First-principles data

We ran DD-r2SCAN on the Hf_Al–Vac_N pair in wurtzite AlN (net magnetization 1 μB (q = +1), 2 μB (q = 0)) (remark: such barriers missed their lab check, and real ones can be far lower) and found that its classical thermal barrier for electron capture from the 1D configuration-coordinate model, starting charge state +1 is 1.58 eV and its nonradiative electron capture barrier in the Marcus approximation, charge state +1 before capture is 1.39 eV.